Calculated properties

crystal  system  theory  remark  mean adsorption energy per F atom (F taken from gaseous HF minus ½ H2, negative if exothermic) [eV]
Al/Co-terminated CoAl(110) surface covered by a layer of F atoms  10.3 at./nm² of F  r2SCAN+rVV10 on rescaled rev-vdW-DF2 geometries  the same calculation in rev-vdW-DF2 missed its lab check on pure metals; the slab may have a lower magnetic state; magnetic, but relaxed without spin; metastable, as a structure with another adatom moved lies lower  -1.18
layer of atomic F on the Al-terminated γ-TiAl(110) surface  indices of the four-atom cell, 10.2 F atoms/nm²  rev-vdW-DF2  this method missed its lab check on pure metals  -1.76
layer of atomic F on the N-terminated ε-TaN(10-11) surface  4.8 at./nm² of F  r2SCAN+rVV10 on rescaled rev-vdW-DF2 geometries  the same calculation in rev-vdW-DF2 missed its lab check on pure metals  -2.44